Simulation summary

mBEEF gives cubic VW3 [Fm-3m, No. 225] a density of states within about 0.2 eV of the Fermi level of 0.420 states/eV per atom and a mean Fermi velocity of 7.641 10⁵ m/s.
BEEF-vdW gives HfPtAu2 [P4/mmm] a density of states within about 0.2 eV of the Fermi level of 1.017 states/eV per atom and a mean Fermi velocity of 3.125 10⁵ m/s.
DFT-LDA gives hexagonal PdYP [P63/mmc, No. 194] (under biaxial strain of +3% in the (0001) plane) (remark: doubtful: the average over energy may be far from the value at the Fermi level itself, and can even change the other way) a density of states within about 0.2 eV of the Fermi level of 0.367 states/eV per atom.
DFT-LDA gives Ti2Ni3 [C2/m] a density of states within about 0.2 eV of the Fermi level of 0.977 states/eV per atom.